First-principles data

* Si(100) (2×1) reconstructed surface with every dimer atom capped by one H, reaction Si-H* + PH2(tBu) → Si-PH(tBu)* + H2 (PH2(tBu) = (tert-butyl)phosphine), 1.18 nm² cell, gas at 10 Pa: transition-state theory on optB88-vdW//r²SCAN+rVV10 (remark: r2SCAN+rVV10 missed its lab check on sticking probabilities; with estimated vibrations) log10 of the net rate per site in s⁻¹, ignoring competing reactions (150 °C) -17.5, log10 of the net rate per site in s⁻¹, ignoring competing reactions (250 °C) -14.2, log10 of the net rate per site in s⁻¹, ignoring competing reactions (350 °C) -11.9, log10 of the net rate per site in s⁻¹, ignoring competing reactions (450 °C) -10.2
* clean W(110) surface, reaction HfCp(NMe2)3 → C11H22HfN3* + H* (by C-H scission; HfCp(NMe2)3 = (cyclopentadienyl)tris(dimethylamido)hafnium) at a full inhibitor layer of methanethiol (bound by MeSH → CH3S* + ½ H2; 8.1 per nm²), less one molecule per cell,, 1.48 nm² cell, gas at 10 Pa: transition-state theory on r²SCAN+rVV10 (remark: not checked against measurements; a product has no bond to the surface, and might desorb; an unconfirmed saddle; assumes that the H is carried off; the reference layer relaxed to a lower form; with estimated vibrations) log10 of the net rate per site in s⁻¹, ignoring competing reactions (150 °C) -25.0, log10 of the net rate per site in s⁻¹, ignoring competing reactions (250 °C) -21.6, log10 of the net rate per site in s⁻¹, ignoring competing reactions (350 °C) -19.2
* clean Ru(0001) surface, reaction RuO4 → RuO3* + O* at a full inhibitor layer of (dimethylamino)trimethylsilane (bound by SiMe3(NMe2) → SiC5H14N* + ½ H2; 1.9 per nm²), 1.57 nm² cell, gas at 10 Pa: transition-state theory on rev-vdW-DF2//r²SCAN+rVV10 (remark: not checked against measurements; from a constrained structure, not a true saddle; its electronic state is in doubt; the inhibitors move aside, over an unknown barrier; with estimated vibrations) log10 of the net rate per site in s⁻¹, ignoring competing reactions (150 °C) 4.3, log10 of the net rate per site in s⁻¹, ignoring competing reactions (250 °C) 4.3, log10 of the net rate per site in s⁻¹, ignoring competing reactions (350 °C) 4.2
* amorphous SiO2 with 4.1 OH/nm², reaction O-H* + MoCl5 → O-MoCl4* + HCl at a full inhibitor layer of butanoic acid (bound by nPrCOOH + OH* → C4H7O2* + H2O; 3.4 per nm²), less one molecule per cell,, 1.45 nm² cell, gas at 10 Pa: transition-state theory on rev-vdW-DF2//r²SCAN+rVV10 (remark: not checked against measurements; an unconfirmed saddle; one patch of a glass that a learned potential made; the separated products may be too high; the slab has a lower form; with estimated vibrations) log10 of the net rate per site in s⁻¹, ignoring competing reactions (250 °C) -0.2, log10 of the net rate per site in s⁻¹, ignoring competing reactions (400 °C) -0.3, log10 of the net rate per site in s⁻¹, ignoring competing reactions (550 °C) -0.4
* clean Mo(110) surface, reaction [C2H5O]* + Mo(PhEt)2 → [C2H5O]Mo(PhEt)* + PhEt (Mo(PhEt)2 = bis(ethylbenzene)molybdenum) at a full inhibitor layer of ethanol (bound by EtOH → C2H5O* + ½ H2; 5.9 per nm²), 1.54 nm² cell, gas at 10 Pa: transition-state theory on rev-vdW-DF2//r²SCAN+rVV10 (remark: not checked against measurements; from a constrained structure, not a true saddle; the final products' energy is unknown; with estimated vibrations) log10 of the net rate per site in s⁻¹, ignoring competing reactions (150 °C) -44.9, log10 of the net rate per site in s⁻¹, ignoring competing reactions (250 °C) -36.8, log10 of the net rate per site in s⁻¹, ignoring competing reactions (350 °C) -31.2
* bare TiN(100), reaction MoO2Br2 → MoO2Br* + Br* at a full inhibitor layer of acetylacetone (enol) (bound by Hacac → C5H7O2* + ½ H2; 3.4 per nm²), less one molecule per cell,, 1.78 nm² cell, gas at 10 Pa: transition-state theory on optB88-vdW//r²SCAN+rVV10 (remark: not checked against measurements; from a constrained structure, not a true saddle; the adsorbed precursor is ionized, so this holds only at about one per cell; the top may be a constrained point on the way into the layer; with estimated vibrations) log10 of the net rate per site in s⁻¹, ignoring competing reactions (250 °C) 4.1, log10 of the net rate per site in s⁻¹, ignoring competing reactions (400 °C) 4.0, log10 of the net rate per site in s⁻¹, ignoring competing reactions (550 °C) 3.8
* wurtzite CoO(0001) with 5.7 bridging OH per nm² (a model of cobalt's native oxide), reaction O-H* + HfCl4 → O-HfCl3* + HCl at a full inhibitor layer of acetic acid (bound by AcOH + OH* → C2H3O2* + H2O; 5.7 per nm²), less one molecule per cell,, 1.40 nm² cell, gas at 10 Pa: transition-state theory on optB88-vdW//r²SCAN+rVV10 (remark: not checked against measurements; from a constrained structure, not a true saddle; the products lie above the transition state; this method nearly closes the oxide's gap; with estimated vibrations) log10 of the net rate per site in s⁻¹, ignoring competing reactions (150 °C) -1.0, log10 of the net rate per site in s⁻¹, ignoring competing reactions (250 °C) 2.2, log10 of the net rate per site in s⁻¹, ignoring competing reactions (350 °C) 3.9
* NH2/NH-terminated amorphous Si3N4 (4.3 NH2/nm², 4.3 NH/nm²), reaction [C6H5S]* + Ru(tmm)(CO)3 → [C6H5S]Ru(tmm)(CO)2* + CO (Ru(tmm)(CO)3 = tricarbonyl(trimethylenemethane)ruthenium) at a full inhibitor layer of benzenethiol (bound by PhSH + NH2* → C6H5S* + NH3; 3.4 per nm²), 1.16 nm² cell, gas at 10 Pa: transition-state theory on rev-vdW-DF2//r²SCAN+rVV10 (remark: not checked against measurements; a higher saddle may lie on the way; an unconfirmed saddle; its edge-sharing tetrahedra may be unusually reactive; one patch of a glass that a learned potential made; the slab has a lower form; with estimated vibrations) log10 of the net rate per site in s⁻¹, ignoring competing reactions (150 °C) -33.8, log10 of the net rate per site in s⁻¹, ignoring competing reactions (250 °C) -27.4, log10 of the net rate per site in s⁻¹, ignoring competing reactions (350 °C) -23.0
* amorphous MoO3 with 4.1 OH per nm² (a model of molybdenum's native oxide), reaction O-H* + Ru(tmm)(CO)3 → O-Ru(CO)3(tmm·H)* (Ru(tmm)(CO)3 = tricarbonyl(trimethylenemethane)ruthenium) at a full inhibitor layer of 3-hexyne (bound by hexyne + H* → C6H11*; 2.7 per nm²), 1.46 nm² cell, gas at 10 Pa: transition-state theory on HSE06-D3(BJ)//r²SCAN+rVV10 (remark: not checked against measurements; a structure isn't fully relaxed; from a constrained structure, not a true saddle; one patch of a glass that a learned potential made; the product can fall back, so it assumes a further step that takes 1 s; with estimated vibrations) log10 of the net rate per site in s⁻¹, ignoring competing reactions (150 °C) -20.5, log10 of the net rate per site in s⁻¹, ignoring competing reactions (250 °C) -19.2, log10 of the net rate per site in s⁻¹, ignoring competing reactions (350 °C) -18.2
* amorphous Al2O3 with 7.2 OH per nm², reaction SiMe2(tBu)(NMe2) → SiMe2(tBu)* + NMe2* (SiMe2(tBu)(NMe2) = (tert-butyl)(dimethylamino)dimethylsilane), 1.11 nm² cell, gas at 10 Pa: transition-state theory on HSE06-D3(BJ)//r²SCAN+rVV10 (remark: r2SCAN+rVV10 missed its lab check on sticking probabilities; a lower path may exist; one patch of a glass that a learned potential made; other bonds change too; the slab has a lower form; with estimated vibrations) log10 of the net rate per site in s⁻¹, ignoring competing reactions (150 °C) -18.9, log10 of the net rate per site in s⁻¹, ignoring competing reactions (250 °C) -16.1, log10 of the net rate per site in s⁻¹, ignoring competing reactions (350 °C) -14.1, log10 of the net rate per site in s⁻¹, ignoring competing reactions (450 °C) -12.7
* bare Cu(111), reaction [C5H7O2]* + Ru(dmbd)(CO)3 → [C5H7O2]Ru(dmbd)(CO)2* + CO (Ru(dmbd)(CO)3 = tricarbonyl(2,3-dimethylbutadiene)ruthenium) at a full inhibitor layer of acetylacetone (enol) (bound by Hacac → C5H7O2* + ½ H2; 2.7 per nm²), 1.48 nm² cell, gas at 10 Pa: transition-state theory on r²SCAN+rVV10 (remark: not checked against measurements; with estimated vibrations) log10 of the net rate per site in s⁻¹, ignoring competing reactions (150 °C) -22.4, log10 of the net rate per site in s⁻¹, ignoring competing reactions (250 °C) -18.8, log10 of the net rate per site in s⁻¹, ignoring competing reactions (350 °C) -16.4
* amorphous HfO2 with 6.7 OH/nm², reaction HfCl4 → HfCl3* + Cl* at a full inhibitor layer of aniline (bound by aniline + OH* → C6H6N* + H2O; 4.2 per nm²), 1.19 nm² cell, gas at 10 Pa: transition-state theory on HSE06-D3(BJ)//r²SCAN+rVV10 (remark: not checked against measurements; an unconfirmed saddle; one patch of a glass that a learned potential made; other bonds change too; the product can fall back, so it assumes a further step that takes 1 s; with estimated vibrations) log10 of the net rate per site in s⁻¹, ignoring competing reactions (150 °C) -23.2, log10 of the net rate per site in s⁻¹, ignoring competing reactions (250 °C) -21.4, log10 of the net rate per site in s⁻¹, ignoring competing reactions (350 °C) -20.1
* amorphous Ta2O5 with 4.7 OH per nm², reaction [C5H7O2]* + HfCl4 → Cl* + [C5H7O2]HfCl3* at a full inhibitor layer of acetylacetone (enol) (bound by Hacac + OH* → C5H7O2* + H2O; 3.1 per nm²), less one molecule per cell,, 1.27 nm² cell, gas at 10 Pa: transition-state theory on HSE06-D3(BJ)//r²SCAN+rVV10 (remark: not checked against measurements; a higher saddle may lie on the way; from a constrained structure, not a true saddle; one patch of a glass that a learned potential made; the product can fall back, so it assumes a further step that takes 1 s; the slab has a lower form; with estimated vibrations) log10 of the net rate per site in s⁻¹, ignoring competing reactions (150 °C) -20.1, log10 of the net rate per site in s⁻¹, ignoring competing reactions (250 °C) -16.2, log10 of the net rate per site in s⁻¹, ignoring competing reactions (350 °C) -13.6
* Si0.5Ge0.5(100), with OH on each dimer's Si and H on its Ge, on alternate sides of the row, reaction BuSH → SBu* + H* (by S-H scission, opening one of the surface's Si-Ge bonds; BuSH = butanethiol), 1.22 nm² cell, gas at 10 Pa: transition-state theory on HSE06-D3(BJ)//r²SCAN+rVV10 (remark: r2SCAN+rVV10 missed its lab check on sticking probabilities; one random arrangement of the alloy; the product can fall back, so it assumes a further step that takes 1 s) log10 of the net rate per site in s⁻¹, ignoring competing reactions (150 °C) -8.0, log10 of the net rate per site in s⁻¹, ignoring competing reactions (250 °C) -6.8, log10 of the net rate per site in s⁻¹, ignoring competing reactions (350 °C) -7.2, log10 of the net rate per site in s⁻¹, ignoring competing reactions (450 °C) -8.1